crystal; space group; system; theory; remark; result
reaction Ti(N(CH3)2)3(Cp)* → Ti(N(CH3)2)2(Cp)* + N(CH3)2* on Si-terminated C54-TiSi2(111) precovered with 2.8 (Cp) per nm²; -; 1.82 nm² of surface per periodic cell; rev-vdW-DF2; "this method missed its lab check on clean surfaces' barriers; it binds differently on the clean surface"; coverage-induced shift of the transition-state energy from its clean-surface value, both relative to the gas phase 1.22 eV
antipolar orthorhombic (Pbca) Hf0.75Zr0.25O2 doped with 12.5 cat.% Ga, charge-compensated by oxygen vacancies on 3.12% of the O sites; -; unstressed, disorder represented by a single Hf21Zr7Ga4O62 quasirandom cell; LDA; not checked against measurements; relative energy with respect to the ferroelectric Pca2_1 phase 12.2 meV per formula unit
amorphous ternary oxide containing indium and zinc in a mole ratio of 1 to 5; -; "O atom (bonded to 4 Zn; 2.97 Å from the defect) at an O vacancy holding two H (charge +2; as one H on metal and a hydroxyl; the missing O was bonded to 2 In and 2 Zn; nearest metals Zn at 1.8 Å, In at 2.4 Å, In at 2.4 Å, Zn at 2.8 Å and Zn at 3.6 Å)"; LAK on r²SCAN geometries; "such values missed their lab check; a learned potential made the glass"; ¹⁷O NMR quadrupolar coupling parameter C_Q 1.82 MHz
gaseous GeCp(OH); -; name: (cyclopentadienyl)(hydroxo)germanium; binary-encounter-Bethe (BEB) theory on G0W0 levels//ωB97X-D3(BJ); not checked against measurements; "total electron-impact ionization cross section Q_ion(10 eV) 0.487 Å²; total electron-impact ionization cross section Q_ion(12 eV) 1.55 Å²; total electron-impact ionization cross section Q_ion(15 eV) 3.62 Å²; total electron-impact ionization cross section Q_ion(20 eV) 7.44 Å²; total electron-impact ionization cross section Q_ion(30 eV) 12.9 Å²; total electron-impact ionization cross section Q_ion(50 eV) 17.2 Å²"
wurtzite GaN; P6_3mc; point defect Be_{Ga}, trigonal C_3v center, charge q = -1; PBEsol at r²SCAN's lattice; -; average distance between the defect Be atom and 4 neighboring N atoms 1.825 angstrom
LaLuO3 with the perovskite structure; -; 0% biaxially strained (110) film, P-1 structure, pseudo-cubic axes a ≤ b, single-domain fixed-strain response at 0 K; PBEsol; not checked against measurements; "average static permittivity ⟨ε_s⟩ 31.9; static out-of-plane permittivity 33.8; static k-value in the a direction 28.8; static dielectric constant along b 38.0; static permittivity parallel to the c axis 29.0"
uptake of one C9H7NO molecule by [Zr(OH)4(H2O)2](aq) to produce [Zr(C9H6NO)(OH)3(H2O)](aq) with loss of 2 H2O; -; ligand, in any protonation state: 8-hydroxyquinolinate; r²SCAN-D4/SMD//B3LYP-D4 with no outer waters; not checked against measurements, and ωB97M-V/SMD's mean absolute error on binding constants is 9.3 log units; log K_eq at 25 °C 7.4
near-interface P_Si–H complex in HfO2/SiO2/Si0.75Ge0.25(001) with Si0.75Ge0.25 strained to Si; -; Si0.75Ge0.25 side, 7.3 Å from interface 1, i.e. the upper (001) face of Si0.75Ge0.25 meeting SiO2; HSE06; "one site in one model; the passivant doesn't stay bonded at the defect; its depth differs with its charge; not checked against measurements"; "binding energy relative to an isolated H atom with the Fermi level at midgap of Si0.75Ge0.25 (positive = bound) 1.14 eV; E_b vs. free H atom (E_F = E_c of Si0.75Ge0.25, > 0 if bound) 1.59 eV"
6-coordinate surface site on α-AlF3(01-12); -; reaction Al* + 3 F* + SiH4(g) → Al vacancy + AlHF2(g) + SiH3F(g) at a top Al atom (originally bonded to 6 F), simulation cell with a 1.92 nm² cross-section parallel to the surface; r²SCAN+rVV10; this method missed its lab check on which materials etch; overall energy of reaction per atom etched 6.23 eV
amorphous ternary oxide containing indium and gallium in a mole ratio of 1 to 5; -; "Ga atom (bonded to 4 O; 3.40 Å from the defect) at interstitial H (charge +1; as a hydroxyl; nearest metals Ga at 2.4 Å, Ga at 2.5 Å, In at 2.5 Å, Ga at 2.7 Å and Ga at 3.3 Å)"; LAK on r²SCAN geometries; "such values missed their lab check; a learned potential made the glass"; nuclear quadrupole coupling constant C_Q of ⁷¹Ga 17.8 MHz
a-SiO2 surface at a coverage of 4.1 OH/nm²; -; "band of the rock of CH3 bonded to C (mixed with the C-C stretch of CH3 bonded to C; the 2nd highest in wavenumber of 3 such; one mode per cell) at the reacting site after the step O-H* + SiMe3(OEt) → O-SiMe2(OEt)* + CH4, cell covering 1.5 square nanometres"; PBEsol; "such values missed their lab check in r2SCAN+rVV10; one small patch, and a learned potential made the glass; the product may have lower forms"; harmonic vibrational wavenumber ν̃ 1080 1/cm
θ-Al2O3; C2/m; nearest-neighbor Hf_{Al}–H_{i} pair, charge +1, spin 1/2, on the Al site with 6 O at a mean 1.93 Å, about Cs symmetry, nucleus: Al with 6 O at 1.88 to 2.00 Å, 4.75 Å from the atom with the most spin; DD-PBE0 on HSE06 geometries; this charge is never the stable one; "aluminum-27 nuclear quadrupole coupling eQV_zz/h 3.62 MHz; Voronoi spin population of the atom 0.005 electrons"